K2MnCl4Br2 [I4/mmm], +1.2% axial strain in the [001] direction by PBEsol -> electron band mass 0.67 m0
Cl (chlorine) [Cmce], at 6 gigapascals by rev-vdW-DF2 -> lowest q = 0 optical phonon frequency ν_opt (minus sign if imaginary) 70.20 cm-1